Relaxed structures from a DFT study of interstitial H near the interface of SiO2 on Si(001)

They can include metastable forms and reference structures, such as a clean host or a free molecule. Learned potentials proposed many of the starting structures, and made any amorphous part.

A periodic cell (H7O86Si166, net moment 1 μB), relaxed in HSE06:
259
Lattice="12.1738 0 0 0 12.1738 0 -0.3008 0.1299 29.8115" pbc="T T T"
O 0.96 8.335 0.031
O 5.975 6.092 0.124
Si 9.358 11.26 0.151
O 3.814 1.385 0.251
Si 2.455 8.956 0.418
O 10.413 10.101 0.514
Si 2.265 0.924 0.573
Si 4.487 5.566 0.639
Si 5.296 1.924 0.71
Si 7.461 6.632 0.691
Si 11.721 7.686 0.654
Si 7.115 10.579 0.658
Si 11.898 3.917 0.76
Si 9.554 3.295 0.925
O 9.87 0.314 1.051
Si 2.319 10.985 1.703
Si 3.51 7.346 1.832
Si 6.108 0.089 1.947
Si 10.902 9.437 1.949
Si 1.108 2.443 1.967
Si 12.091 5.878 2.003
Si 7.197 8.601 1.952
Si 4.817 3.748 2.068
Si 8.406 4.98 2.056
Si 9.652 1.409 2.247
Si 5.312 8.023 3.248
Si 0.506 10.432 3.178
Si 4.165 11.573 3.16
Si 2.912 3.16 3.317
Si 1.755 6.656 3.268
Si 9.028 9.107 3.35
Si 6.629 4.299 3.419
Si 10.236 5.575 3.402
Si 7.791 0.706 3.455
Si 11.574 1.801 3.466
Si 1.109 8.565 4.546
Si 3.529 1.238 4.562
Si 5.973 6.194 4.644
Si 4.736 9.817 4.635
Si 10.861 3.698 4.702
Si 2.349 4.933 4.726
Si 8.426 10.978 4.681
Si 12.11 12.125 4.732
Si 7.185 2.501 4.8
Si 9.634 7.36 4.775
Si 1.763 0.634 6.017
Si 5.307 1.853 6.022
Si 0.503 4.329 6.049
Si 4.181 5.551 6.039
Si 11.506 7.994 6.023
Si 2.906 9.18 5.97
Si 6.574 10.387 6.014
Si 9.045 3.097 6.083
Si 7.776 6.753 6.061
Si 10.242 11.58 6.052
Si 5.957 0.04 7.376
Si 9.646 1.253 7.397
Si 1.12 2.478 7.365
Si 4.748 3.697 7.375
Si 8.404 4.926 7.414
Si 12.077 6.159 7.39
Si 3.533 7.379 7.366
Si 7.176 8.576 7.404
Si 10.858 9.78 7.417
Si 2.336 10.991 7.375
Si 7.792 0.663 8.721
Si 11.47 1.887 8.738
Si 2.93 3.104 8.735
Si 6.566 4.298 8.746
Si 10.244 5.552 8.745
Si 1.726 6.753 8.742
Si 5.344 7.974 8.748
Si 0.508 10.427 8.749
Si 4.142 11.599 8.746
Si 9.015 9.162 8.755
Si -0.102 0.085 10.109
Si 3.531 1.274 10.086
Si 7.196 2.483 10.096
Si 10.87 3.723 10.097
Si 2.34 4.924 10.103
Si 5.928 6.129 10.094
Si 9.605 7.335 10.128
Si 1.096 8.581 10.077
Si 4.745 9.791 10.113
Si 8.399 11.012 10.071
Si 5.359 1.878 11.438
Si 9.025 3.132 11.436
Si 11.457 7.964 11.441
Si 2.908 9.164 11.443
Si 6.576 10.432 11.44
Si 10.218 11.639 11.417
Si 1.715 0.699 11.478
Si 0.538 4.306 11.466
Si 4.131 5.527 11.505
Si 7.743 6.726 11.452
Si 5.973 0.082 12.813
Si 9.633 1.308 12.765
Si 4.768 3.675 12.834
Si 8.36 4.91 12.839
Si -0.051 6.145 12.791
Si 7.139 8.585 12.759
Si 10.806 9.802 12.751
Si 2.297 10.997 12.759
Si 1.157 2.521 12.896
Si 3.484 7.366 12.852
Si 7.805 0.787 14.145
Si 10.255 5.599 14.054
Si 5.327 8.021 14.146
Si 8.952 9.231 14.077
Si 0.465 10.379 14.089
Si 4.116 11.586 14.106
Si 11.434 1.898 14.15
Si 3.027 3.058 14.293
Si 6.543 4.257 14.257
Si 1.699 6.726 14.278
Si 10.579 3.715 15.342
Si 9.685 7.438 15.383
Si 8.357 11.094 15.396
Si -0.142 12.199 15.439
Si 5.974 6.213 15.453
Si 4.73 9.825 15.537
Si 3.574 1.129 15.602
Si 2.527 4.943 15.635
Si 1.043 8.608 15.557
Si 7.089 2.413 15.74
Si 7.926 6.635 16.621
Si 6.433 10.943 16.722
Si 10.247 11.424 16.724
Si 1.755 0.206 16.797
H 0.083 3.168 16.779
Si 11.234 8.454 16.835
Si 8.796 3.6 16.852
Si 2.797 9.45 16.85
Si 5.515 1.024 16.975
Si 4.339 5.649 17.006
O 8.251 5.117 17.136
O 10.704 9.937 17.236
Si 1.044 4.21 17.255
O 2.28 10.922 17.359
O 0.274 5.574 17.643
H 4.813 4.428 17.723
H 9.986 0.106 17.91
O 7.828 7.674 17.869
O 1.289 1.035 18.119
O 6.896 10.2 18.122
O 3.067 8.495 18.172
O 11.344 7.772 18.308
O 9.249 3.132 18.351
O 1.672 3.598 18.63
Si 4.15 7.37 18.652
Si 7.032 8.73 18.782
Si 11.665 6.299 18.85
O 5.54 8.144 18.958
O 10.303 5.499 19.122
Si 1.788 2.097 19.224
Si 4.788 1.154 19.266
O 3.351 1.875 19.511
Si 9.673 4.095 19.592
O 4.614 11.822 19.884
O 0.421 6.367 20.148
O 3.752 6.754 20.126
O 5.835 1.992 20.166
O 7.849 8.863 20.163
O 10.814 3.299 20.381
O 0.857 1.897 20.528
O 8.401 4.487 20.476
H 2.266 11.04 20.5
O 6.1 5.698 20.76
H 2.421 7.987 21.12
O 8.695 11.166 21.136
Si 3.588 11.309 21.062
O 10.663 0.802 21.204
O 8.137 1.534 21.22
Si 11.579 2.146 21.187
Si 4.734 6.324 21.365
Si 7.267 4.883 21.524
Si 8.116 9.707 21.514
Si 6.638 2.002 21.565
Si 0.537 6.96 21.641
Si 9.175 0.409 21.719
O 4.169 9.962 21.732
O 1.702 8.064 21.752
O 11.317 7.655 22.041
O 6.671 3.51 22.14
O 3.469 0.27 22.212
O 5.111 7.617 22.244
O 4.021 5.182 22.254
O 6.714 9.786 22.298
O 9.197 9.037 22.484
O 0.785 5.691 22.613
Si 5.255 9.181 22.618
O 5.934 1.06 22.687
O 11.778 2.68 22.695
O 7.778 5.808 22.75
Si 4.398 1.103 23.227
O 3.922 2.639 23.155
O 9.971 4.574 23.203
Si 10.382 8.238 23.202
O 9.084 0.428 23.332
Si 3.89 4.196 23.532
Si 11.008 3.517 23.84
Si 8.95 5.646 23.853
Si 1.097 5.3 24.138
O 9.717 7.043 24.075
O 2.463 4.47 24.218
O 11.268 9.146 24.211
O 5.027 9.382 24.214
O 11.356 0.251 24.484
Si 9.898 0.918 24.626
O 5.042 4.507 24.633
O 4.282 0.452 24.712
O 10.113 2.514 24.728
O -0.076 4.333 24.71
O 1.2 6.648 25.006
O 1.74 11.981 24.988
O 4.808 7.033 25.171
O 8.397 5.118 25.267
Si 5.453 8.477 25.49
Si 0.264 12.136 25.628
O 7.076 8.475 25.652
Si 4.942 5.577 25.842
Si 11.195 9.355 25.823
Si 3.124 12.269 25.787
O 9.135 0.46 25.949
O 9.611 9.396 26.122
O -0.219 10.721 26.289
Si 1.151 7.355 26.453
O 2.281 8.511 26.509
O 0.348 1.283 26.598
O 11.893 8.104 26.596
Si 8.095 9.264 26.642
Si 7.757 5.067 26.743
O 3.678 5.175 26.741
O 6.271 5.688 26.738
O 3.342 10.993 26.746
O 2.938 1.378 26.767
O 7.496 10.76 26.809
O 4.828 8.958 26.907
O 7.496 3.546 27.2
Si 8.308 12.101 27.205
Si 3.334 9.468 27.271
Si 1.581 1.906 27.487
O 1.757 3.527 27.644
O 1.407 6.185 27.563
O 7.289 1.038 27.761
Si 2.49 4.983 27.805
O 8.713 5.897 27.759
O 8.178 8.493 28.057
Si 7.294 2.513 28.417
O 9.324 11.733 28.401
Si 8.734 7.16 28.805
O 1.284 1.199 28.913
O 3.007 9.383 28.856
O 5.895 2.594 29.247
H -0.182 4.286 29.162
H 6.035 10.499 29.222
O 3.179 5.174 29.259
O 10.261 7.422 29.344
O 8.55 2.803 29.382

A periodic cell (H13O172Si332, charge +1), relaxed in HSE06:
517
Lattice="12.1738 12.1738 0 -12.1738 12.1738 0 -0.3008 0.1299 29.8115" pbc="T T T"
O 0.972 8.33 0.035
O 0.971 20.505 0.035
O 5.985 6.082 0.134
Si -2.802 11.261 0.14
Si 9.371 11.262 0.135
O 5.983 18.256 0.134
O -8.35 13.55 0.254
O 3.824 13.551 0.257
Si 2.467 8.953 0.422
Si 2.464 21.131 0.421
O -1.742 10.109 0.516
O -1.742 22.286 0.513
Si 4.496 5.558 0.649
Si -9.902 13.098 0.567
Si 2.272 13.096 0.573
Si 4.493 17.736 0.649
Si -4.704 6.623 0.696
Si -0.443 7.684 0.656
Si -5.043 10.571 0.658
Si 7.13 10.572 0.655
Si -6.871 14.089 0.721
Si 5.303 14.092 0.72
Si -4.702 18.8 0.696
Si -0.445 19.859 0.655
Si -0.264 3.912 0.766
Si -0.262 16.086 0.767
Si -2.609 3.294 0.929
Si -2.607 15.468 0.928
O -2.299 12.496 1.035
O 9.872 12.498 1.03
Si -9.845 10.984 1.705
Si 2.33 10.981 1.706
Si 3.524 7.342 1.837
Si 3.524 19.52 1.837
Si -1.258 9.436 1.949
Si 6.122 12.254 1.949
Si -1.259 21.613 1.946
Si 1.121 2.436 1.972
Si -0.068 5.876 2.007
Si -4.962 8.594 1.955
Si 7.211 8.596 1.955
Si -6.052 12.252 1.952
Si 1.121 14.61 1.975
Si -0.069 18.051 2.006
Si -3.755 4.975 2.063
Si -7.345 15.913 2.079
Si 4.827 15.916 2.079
Si -3.753 17.15 2.062
Si -2.51 13.576 2.244
Si 9.663 13.576 2.243
Si 0.524 10.418 3.186
Si -7.995 11.562 3.164
Si 4.18 11.561 3.163
Si 0.523 22.593 3.184
Si 2.926 3.146 3.328
Si 1.772 6.645 3.274
Si -6.845 8.014 3.253
Si 5.329 8.013 3.253
Si 9.045 9.097 3.35
Si 2.926 15.321 3.328
Si 1.771 18.821 3.273
Si -1.921 5.563 3.407
Si -3.129 9.097 3.352
Si -5.528 16.462 3.424
Si 6.643 16.463 3.425
Si -1.92 17.736 3.407
Si -0.586 1.783 3.465
Si -4.365 12.865 3.458
Si 7.808 12.865 3.457
Si -0.586 13.958 3.468
Si 5.994 6.182 4.65
Si 1.131 8.55 4.557
Si -7.419 9.806 4.642
Si 4.754 9.805 4.641
Si -8.625 13.399 4.571
Si 3.548 13.399 4.57
Si 1.13 20.726 4.556
Si -1.295 3.682 4.702
Si 2.368 4.92 4.733
Si -6.181 6.184 4.652
Si -3.729 10.964 4.686
Si 8.444 10.963 4.685
Si -0.046 12.111 4.739
Si -1.294 15.857 4.705
Si 2.367 17.096 4.733
Si -0.047 24.285 4.737
Si -2.519 7.348 4.778
Si -4.967 14.661 4.802
Si 7.204 14.661 4.801
Si -2.519 19.523 4.777
Si 4.204 5.533 6.046
Si -0.648 7.977 6.029
Si 2.933 9.16 5.983
Si -5.578 10.371 6.022
Si 6.594 10.37 6.021
Si -10.391 12.788 6.024
Si 1.783 12.789 6.024
Si -6.842 14.012 6.028
Si 5.33 14.012 6.027
Si 4.202 17.709 6.046
Si -0.647 20.151 6.029
Si 2.932 21.333 5.982
Si -3.108 3.079 6.084
Si 0.521 4.31 6.052
Si -4.375 6.741 6.068
Si -1.912 11.56 6.059
Si 10.262 11.56 6.057
Si -3.107 15.252 6.087
Si 0.523 16.485 6.054
Si -4.374 18.911 6.065
Si 1.141 2.459 7.368
Si -3.748 4.907 7.415
Si -0.075 6.139 7.393
Si 3.568 7.356 7.382
Si -4.971 8.563 7.416
Si 7.201 8.559 7.411
Si -1.295 9.759 7.425
Si -9.817 10.97 7.383
Si 2.358 10.971 7.383
Si -6.189 12.2 7.382
Si 5.981 12.198 7.38
Si -2.505 13.408 7.403
Si 9.666 13.407 7.399
Si 1.142 14.633 7.371
Si -7.397 15.854 7.384
Si 4.771 15.854 7.383
Si -3.745 17.081 7.417
Si -0.074 18.314 7.394
Si 3.565 19.531 7.383
Si -1.295 21.933 7.424
Si -0.683 1.861 8.739
Si 2.955 3.081 8.736
Si -1.908 5.529 8.746
Si 1.751 6.73 8.744
Si -8.004 11.577 8.746
Si 4.169 11.578 8.749
Si -4.353 12.816 8.734
Si 7.818 12.815 8.728
Si -0.68 14.038 8.744
Si 2.953 15.257 8.741
Si -1.904 17.7 8.749
Si 1.749 18.905 8.749
Si -6.79 7.945 8.769
Si 5.386 7.941 8.77
Si -3.133 9.149 8.774
Si 0.53 10.403 8.757
Si -5.575 16.449 8.757
Si 6.593 16.451 8.753
Si -3.135 21.315 8.767
Si 0.53 22.573 8.758
Si -1.284 3.696 10.096
Si 2.372 4.903 10.102
Si -2.543 7.307 10.134
Si 1.122 8.554 10.082
Si -7.395 9.772 10.114
Si 4.78 9.769 10.112
Si -3.741 11.002 10.097
Si 8.424 10.993 10.083
Si -12.254 12.233 10.111
Si -0.078 12.233 10.115
Si -8.614 13.424 10.085
Si 3.554 13.424 10.089
Si -4.941 14.637 10.11
Si 7.218 14.635 10.102
Si -1.276 15.873 10.103
Si 2.364 17.077 10.108
Si -6.189 18.269 10.129
Si 5.974 18.269 10.125
Si -2.54 19.48 10.132
Si 1.118 20.728 10.09
Si -3.125 3.106 11.445
Si -0.697 7.939 11.444
Si 2.94 9.144 11.434
Si -1.919 11.633 11.45
Si 10.248 11.612 11.431
Si -6.785 14.021 11.436
Si 5.383 14.024 11.44
Si 2.941 21.318 11.437
Si 0.564 4.278 11.453
Si 4.164 5.497 11.511
Si -4.377 6.689 11.497
Si -5.569 10.403 11.452
Si 6.605 10.4 11.452
Si -10.43 12.836 11.473
Si 1.739 12.842 11.479
Si -3.111 15.28 11.457
Si 0.564 16.456 11.471
Si 4.157 17.677 11.513
Si -4.361 18.851 11.503
Si -0.7 20.102 11.452
Si -0.025 6.108 12.781
Si 3.53 7.352 12.839
Si -5.004 8.556 12.78
Si 7.185 8.553 12.771
Si -1.347 9.772 12.758
Si -9.848 10.967 12.763
Si 2.322 10.964 12.758
Si -6.178 12.23 12.818
Si 5.983 12.224 12.817
Si -2.494 13.478 12.813
Si 9.639 13.453 12.776
Si -7.365 15.816 12.835
Si 4.786 15.816 12.835
Si -0.037 18.283 12.805
Si 3.518 19.529 12.846
Si -1.348 21.942 12.758
Si 1.186 2.494 12.873
Si -3.767 4.858 12.894
Si 1.178 14.663 12.888
Si -3.726 17.038 12.909
Si -0.693 1.843 14.135
Si -1.849 5.575 14.121
Si 5.37 7.989 14.146
Si -3.197 9.208 14.096
Si 8.983 9.202 14.105
Si 0.49 10.332 14.08
Si -8.033 11.559 14.114
Si 4.129 11.553 14.117
Si -4.347 12.931 14.147
Si 0.494 22.498 14.08
Si 1.724 6.725 14.238
Si -6.821 7.994 14.158
Si 7.81 12.921 14.153
Si -0.684 14.082 14.207
Si -1.82 17.686 14.177
Si 1.73 18.883 14.248
Si -9.115 15.166 14.274
Si 3.039 15.193 14.284
Si -5.592 16.392 14.267
Si 6.543 16.409 14.273
Si -1.529 3.639 15.411
Si -2.489 7.417 15.427
Si -3.806 11.074 15.413
Si 8.361 11.068 15.423
Si -0.111 12.155 15.413
Si -2.446 19.586 15.415
Si -0.116 24.318 15.413
Si 2.615 4.934 15.539
Si -6.227 6.178 15.481
Si -7.416 9.8 15.543
Si 4.765 9.785 15.53
Si -6.161 18.352 15.452
Si 1.039 8.559 15.557
Si -8.568 13.27 15.621
Si 3.567 13.269 15.611
Si -1.251 15.892 15.632
Si 2.494 17.077 15.597
Si 1.054 20.735 15.564
Si -5.02 14.567 15.742
Si 7.065 14.551 15.731
H -0.293 3.781 16.457
Si -4.265 6.6 16.643
Si -4.212 18.777 16.636
Si -5.728 10.926 16.748
Si -1.905 11.44 16.71
Si 10.265 11.432 16.719
Si -9.354 9.395 16.833
Si 2.831 9.354 16.81
Si 6.432 10.924 16.758
Si -10.404 12.313 16.782
Si 1.764 12.271 16.8
Si -3.415 3.544 16.883
Si -0.945 8.466 16.866
Si -3.284 15.738 16.881
Si 0.681 16.499 16.926
Si -0.925 20.636 16.877
Si 4.381 5.6 17.008
Si -6.621 13.207 16.991
Si 5.494 13.192 16.995
Si 4.285 17.768 17.015
Si 1.065 4.441 17.145
O -3.928 5.071 17.131
O -3.881 17.248 17.109
O -1.453 9.957 17.238
O -1.444 22.13 17.244
O 2.32 10.818 17.311
O -9.874 10.865 17.336
O 0.478 5.832 17.649
O 0.403 17.948 17.608
H -7.356 16.521 17.69
H 4.78 16.547 17.717
O -4.328 7.635 17.897
H -2.154 12.319 17.881
H 10.027 12.318 17.888
O -4.338 19.808 17.89
O 3.078 8.41 18.14
O -5.275 10.166 18.142
O -10.938 13.067 18.125
O 6.886 10.164 18.152
O 1.266 12.936 18.196
O 1.056 15.514 18.171
O 3.077 20.632 18.166
O -2.949 3.094 18.38
O 1.292 3.47 18.39
O -0.871 7.832 18.37
O -2.961 15.285 18.419
O -0.846 20.006 18.378
Si 4.164 7.314 18.656
Si 4.146 19.502 18.653
Si -5.139 8.694 18.801
Si 7.038 8.69 18.805
Si -0.47 18.516 18.841
O -1.765 5.414 18.919
Si -0.477 6.364 18.858
O -6.629 8.094 18.943
O 5.545 8.095 18.968
Si 1.589 14.264 19.039
O -1.797 17.625 18.985
Si 1.667 2.066 19.129
Si -7.482 13.425 19.233
Si 4.595 13.493 19.214
O 3.2 14.357 19.232
O -8.911 14.229 19.33
Si -2.484 4.119 19.561
Si -2.505 16.312 19.597
O -7.737 11.928 19.835
O 4.298 12.008 19.824
O 3.731 6.708 20.119
O 3.745 18.909 20.133
O 0.372 6.353 20.2
O -4.333 8.839 20.187
O 7.851 8.83 20.185
O -6.465 14.237 20.189
O 5.637 14.268 20.18
O 0.404 18.517 20.175
O -1.378 3.36 20.418
O -3.727 4.631 20.425
O 0.795 14.156 20.442
O -3.763 16.817 20.445
O 0.808 1.921 20.483
O -1.42 15.555 20.48
H -9.995 11.028 20.573
H 2.11 11.013 20.638
O -6.085 17.916 20.805
O 6.103 17.891 20.769
H 2.409 7.966 21.096
O -3.45 11.153 21.127
Si -8.661 11.357 21.071
Si 3.447 11.39 21.088
O 8.007 13.616 21.085
O -4.115 13.663 21.139
H 2.418 20.129 21.1
Si -0.631 2.169 21.185
O 8.73 11.13 21.154
O -1.548 13.021 21.159
O 10.595 13.026 21.153
Si -0.625 14.361 21.184
Si 4.71 6.352 21.388
Si 4.74 18.521 21.377
Si -4.879 4.913 21.504
Si -4.053 9.709 21.523
Si 8.12 9.684 21.533
Si -5.579 14.195 21.54
Si 6.558 14.182 21.507
Si -4.894 17.103 21.534
Si 0.527 6.976 21.681
O 1.697 8.079 21.73
O -7.987 10.044 21.721
O 4.193 10.1 21.712
Si -3.026 12.601 21.681
Si 9.116 12.598 21.673
Si 0.533 19.139 21.656
O 1.703 20.243 21.73
O -0.86 7.676 22.076
O -5.452 15.699 22.109
O 6.746 15.68 22.08
O -0.856 19.844 22.054
O -7.07 7.672 22.212
O 5.03 7.696 22.206
O -8.763 12.51 22.202
O 3.354 12.531 22.232
O 4.009 5.221 22.296
O -5.458 9.827 22.297
O 6.709 9.801 22.294
O 4.038 17.395 22.289
O -2.991 9.037 22.512
O -3.001 21.176 22.523
O 0.797 5.71 22.643
Si -6.922 9.231 22.608
Si 5.227 9.251 22.601
O 5.866 13.253 22.645
O 0.788 17.879 22.633
O -0.411 2.669 22.701
O -6.276 13.262 22.673
O -0.384 14.832 22.709
O -4.389 5.815 22.754
O -4.388 17.998 22.782
O -2.199 4.583 23.209
Si -1.803 8.25 23.238
Si -7.808 13.308 23.225
Si 4.346 13.316 23.23
O -8.263 14.85 23.168
O 3.912 14.863 23.182
O -2.2 16.735 23.211
Si -1.79 20.405 23.229
O -3.105 12.663 23.294
O 9.039 12.708 23.284
Si 3.885 4.226 23.567
Si 3.893 16.414 23.568
Si -1.17 3.519 23.85
Si -1.157 15.681 23.848
Si -3.225 5.648 23.865
Si -3.209 17.81 23.875
O -2.461 7.045 24.101
O -2.424 19.196 24.105
Si 1.091 5.314 24.172
O -0.913 9.156 24.243
O -7.155 9.406 24.204
O 5.003 9.417 24.201
Si 1.088 17.494 24.162
O -0.908 21.326 24.23
O 2.463 4.497 24.263
O 2.472 16.699 24.258
O -0.845 12.41 24.491
O 11.309 12.428 24.48
Si -2.297 13.097 24.614
Si 9.857 13.115 24.608
O -2.068 2.53 24.748
O -0.077 4.328 24.718
O -7.923 12.632 24.696
O 4.257 12.64 24.705
O -2.052 14.686 24.745
O -0.07 16.5 24.717
O -7.128 16.696 24.658
O 5.054 16.704 24.662
O 1.168 6.662 25.037
O -10.47 12.005 24.974
O 1.718 11.988 24.994
O 1.153 18.844 25.027
O 4.812 7.052 25.154
O 4.806 19.229 25.174
O -3.787 5.112 25.271
O -3.767 17.277 25.284
Si -6.729 8.503 25.483
Si 5.442 8.504 25.471
O -5.106 8.495 25.649
O 7.065 8.502 25.633
Si 0.243 12.147 25.638
Si -11.944 12.159 25.623
Si -9.083 12.282 25.773
Si 3.105 12.28 25.787
Si -0.992 21.547 25.84
Si 4.95 5.609 25.855
Si -0.99 9.371 25.855
O -3.083 12.624 25.919
O 9.076 12.632 25.912
Si 4.948 17.781 25.865
O -2.576 9.412 26.14
O -2.579 21.59 26.123
O -0.231 10.738 26.317
O -0.24 22.92 26.296
Si 1.138 7.372 26.484
O 2.268 8.526 26.519
Si 1.132 19.546 26.477
O 2.27 20.692 26.517
O 0.327 1.306 26.595
O -0.294 8.122 26.633
Si 8.08 9.27 26.643
O 0.334 13.474 26.602
O -0.295 20.306 26.63
Si -4.093 9.269 26.656
O -8.869 11.007 26.735
O -9.256 13.568 26.748
O -5.889 17.898 26.741
Si -4.418 5.074 26.753
O 3.686 5.219 26.76
O -4.696 10.761 26.834
O 7.475 10.761 26.831
O 3.33 11.008 26.75
O 2.924 13.567 26.761
Si -4.415 17.245 26.756
O 3.683 17.383 26.764
O 6.28 17.896 26.755
O -7.356 8.991 26.896
O 4.819 8.975 26.892
Si -3.874 12.102 27.204
Si 8.294 12.104 27.201
O -4.701 15.73 27.213
O 7.479 15.73 27.209
Si -8.853 9.485 27.269
Si 3.328 9.482 27.273
Si -10.605 14.098 27.479
Si 1.572 14.095 27.487
O 1.759 3.544 27.636
O 1.407 6.202 27.589
O 1.756 15.716 27.644
O 1.4 18.372 27.58
Si 2.494 4.998 27.816
O -3.446 5.894 27.761
O -4.879 13.218 27.774
O 7.29 13.219 27.775
Si 2.488 17.172 27.817
O -3.449 18.062 27.771
O -4.003 20.653 28.046
O -4.005 8.483 28.062
O -2.84 11.732 28.388
O 9.331 11.735 28.383
Si -4.877 14.692 28.428
Si 7.296 14.695 28.426
Si -3.433 7.155 28.809
Si -3.434 19.332 28.807
O -9.164 9.396 28.857
O 3.017 9.387 28.86
O -10.886 13.388 28.908
O 1.287 13.385 28.915
H -0.17 4.277 29.167
H -6.132 10.488 29.228
H 6.039 10.488 29.226
H -0.166 16.449 29.169
O 3.183 5.165 29.274
O -1.908 7.423 29.349
O -6.27 14.767 29.265
O 5.902 14.772 29.263
O 3.175 17.348 29.275
O -1.909 19.601 29.347
O -3.612 14.987 29.381
O 8.559 14.99 29.38
